## monoclinic KEuAu2Al2 (Cm)
DFT-PBE results
largest on-site spin moment: 6.772 μ_B